| compound | method | remark | E_ad, free-atom reference (negative for exothermic adsorption) [eV] |
|---|---|---|---|
| lone tungsten adatom on monolayer MoS2 | DFT-PBEsol | the same calculation in r2SCAN+rVV10 missed its lab check on metal adatoms; the adatom is metastable, as it's lower once it enters or rearranges the surface | -2.549 |
| single O adatom on a clean TiN(111) slab terminated by Ti | RPBE | not checked against measurements; the program warned about an electronic state; the slab's magnetism may be an artefact | -7.982 |
| individual O adatom on monolayer graphene | r²SCAN+rVV10 | not checked against measurements | -1.766 |
| isolated tungsten adatom on the (100) surface of copper subjected to 3% tensile biaxial strain | DFT-PBEsol | the same calculation in r2SCAN+rVV10 missed its lab check on metal adatoms; the adatom is metastable, as it's lower once it enters or rearranges the surface; functionals disagree on its spin | -4.326 |
| Rh/Rh(2 ML)/Ru(0001) (single adatom, pseudomorphic film) | RPBE | the same calculation in r2SCAN+rVV10 missed its lab check on metal adatoms; the program warned about an electronic state; functionals disagree on its spin; the added element's arrangement is assumed | -3.893 |
| Rh monomer on Ir(110) | DFT-PBEsol | the same calculation in r2SCAN+rVV10 missed its lab check on metal adatoms | -6.542 |
| Rh adatom on C-covered Rh(111) (θ = 0.25 ML) | r²SCAN+rVV10 | this method missed its lab check on metal adatoms; the slab's magnetism may be an artefact; the added element's arrangement is assumed | -6.806 |
| a single Ru adatom on Mo(110) with In in a quarter of its top layer | DFT-PBEsol | the same calculation in r2SCAN+rVV10 missed its lab check on metal adatoms; the added element's arrangement is assumed | -6.766 |